Simulation summary

1. low-density amorphous InGaZnO₄ (5.53 g/cm³), In atom (bonded to 6 O at 2.15 to 2.45 Å), defect-free, quenched sample 6: r2SCAN with semicore states (remark: such values missed their lab check, which had only other elements; a learned potential made the glass) quadrupole coupling constant C_Q of ¹¹⁵In 247 MHz